Computed values

Within optB88-vdW, MnNi2Zn (Pmmm) (remark: doubtful: it relaxed to a cell whose proportions differ from the given one's by over 8%) is found to have a density of states within about 0.2 eV of the Fermi level of 0.512 states/eV per atom, a mean Fermi velocity of 4.028 10⁵ m/s, a spin polarisation near the Fermi level of -16.92 % and a largest spin moment on one atom of 3.320 μB.
Nb4C3Si (P63/mmc) was studied in r2SCAN meta-GGA (remark: doubtful), where its density of states within about 0.4 eV of the Fermi level equals 0.383 states/eV per atom.
Fe2Co2Ni (R3m) (-3% biaxial strain in the (0001) plane) was studied in SevenNet-0 (machine-learned potential), where its energy relative to the unstrained cell equals -40.82 meV/atom and its mean in-plane stress, positive in tension equals 7.096 GPa.
In the lab, Si3N4 (P63/m) shows a = 7.603, c = 2.909 Å (β) and a density of 3.1 g/cm³ (β, ceramic, hot-pressed). Within DFT (PBE), beta-trisilicon tetranitride (P63/m) is found to have a lattice constant a of 7.665 Å, a lattice constant c of 2.927 Å, a density of 3.128 g/cm³, a mean distance to the nearest neighbour of 1.745 Å, a shortest distance from N to its first shell of neighbours of 1.743 Å and a longest distance from N to its first shell of neighbours of 1.749 Å.
HfNbVMoO8 (Pmmm) was studied in HSE06 hybrid DFT, where its calculated band gap equals 0.00 eV.
Within DFT (PBE), MnFe2Ni2 (P4/mmm) (-1.5% uniaxial strain along [001]) (remark: doubtful) is found to have a volume of 11.2 Å³ per atom.
Within DFT (PBEsol), NbW3S7Se (Pm) is found to have a calculated band gap of 0.00 eV.
Within PET-MAD-S 1.6 (machine-learned potential), titanium monosilicide (Fm-3m) is found to have a volume of 16.2 Å³ per atom.
Within DFT (PBEsol), NiRuAl2 (P4/mmm) is found to have a resistivity times mean free path, ρλ (mean over directions) of 11.99 10⁻¹⁶ Ω m², a resistivity times mean free path, ρλ (in the basal plane) of 10.39 10⁻¹⁶ Ω m², a resistivity times mean free path, ρλ (along c) of 17.34 10⁻¹⁶ Ω m², a Poisson's ratio (Hill average) of 0.262, a longitudinal speed of sound in a polycrystal of 6.895 km/s and a transverse speed of sound in a polycrystal of 3.918 km/s.
TiSiC2 (R3m) (+2.4% uniaxial strain along [0001]) was studied in DFT (PBEsol), where its volume equals 11.7 Å³ per atom.
Within DFT (PBE), BaPbZr2O6 (Pmm2) (+1% biaxial strain in the (001) plane) is found to have a volume of 15.3 Å³ per atom.
InGaP2 (P3m1) (P3m1 order with 12% unlike pairs) was studied in PET-MAD-S 1.6 (machine-learned potential), where its energy relative to the P3m1 order with 25% unlike pairs equals -0.319 meV/atom.